First-principles data

Au2HgGeTe3S(001) surface (Cm) by r²SCAN+rVV10 (remark: may be polar) => surface energy 0.59 J/m²